Compound & Symmetry & Case & Method & Remark & Result \\
\hline
tetragonal KNbF$_{6}$ & P4$_{2}$/mcm, No. 132 & Sn-for-Nb substitution, 1 out of 4 & PBEsol & - & total magnetization of the cell 0.998 μB; highest spin magnetic moment among all atomic sites 0.118 μB \\
monoclinic Zn$_{2}$SeTe & Pm, No. 6 & neutral Zn monovacancy (site 1 of 6), 24-atom simulation cell & PBEsol & doubtful: the moment doesn't fit the electron count, so bands are partly filled on this k-mesh & total magnetization of the cell 0.695 μB; highest spin magnetic moment among all atomic sites 0.082 μB \\
monoclinic Rb$_{2}$GeS$_{3}$ & C2/m, No. 12 & Br-for-S substitution (site 1 of 3), 16.7% Br substitution & PBE & - & total magnetization of the cell 1 μB; highest spin magnetic moment among all atomic sites 0.232 μB \\
InGaAlAs3 & Imm2 & neutral Ga vacancy, 30-atom cell & PBE & doubtful & total magnetization of the cell 0.499 μB; highest spin magnetic moment among all atomic sites 0.054 μB \\
periclase (MgO) & - & Cu-for-Mg substitution, 1 out of 16 & LDA (VWN) & - & total magnetization of the cell 1 μB; highest spin magnetic moment among all atomic sites 0.603 μB \\
K2MgZnF6 & Fm-3m & Tl substituting for Mg, 14.3% Tl & HSEsol & - & total magnetization of the cell 1 μB; highest spin magnetic moment among all atomic sites 0.210 μB \\
trigonal In$_{2}$SeS & P-3m1, No. 164 & neutral In on the S site, biaxial ε$_{∥}$ = -1.5% on (0001), 32 atoms/cell & LDA & doubtful & total magnetization of the cell 0.000 μB; highest spin magnetic moment among all atomic sites 0.000 μB \\
monoclinic GeSi$_{3}$O$_{8}$ & P2/m, No. 10 & N-for-O substitution (site 4 of 4), 12.5% N substitution & PBE & - & total magnetization of the cell 1 μB; highest spin magnetic moment among all atomic sites 0.557 μB \\
monoclinic MgCd$_{4}$ZnTe$_{6}$ & Cm, No. 8 & Sb-for-Cd substitution (site 4 of 4), 1 out of 12 & r2SCAN & - & total magnetization of the cell 1 μB; highest spin magnetic moment among all atomic sites 0.347 μB \\
anti-Ruddlesden–Popper Ca$_{4}$As$_{2}$O & - & Sn-for-As substitution, 10% Sn substitution & vdW-DF-C09 & doubtful: the moment doesn't fit the electron count, so bands are partly filled on this k-mesh & total magnetization of the cell 0.778 μB; highest spin magnetic moment among all atomic sites 0.293 μB \\
rhombohedral TlNaF$_{2}$ & R-3m, No. 166 & Mn-for-Na substitution, 1 out of 7 & PBEsol & doubtful: the moment doesn't fit the electron count, so bands are partly filled on this k-mesh & total magnetization of the cell 4.758 μB; highest spin magnetic moment among all atomic sites 4.406 μB \\
W2MoCrN4 & P-3m1 & neutral W vacancy, 32-atom cell & PBEsol & doubtful: the cells may be in different spin or electronic states, so their differences needn't come from the stated change & total magnetization of the cell 0.248 μB \\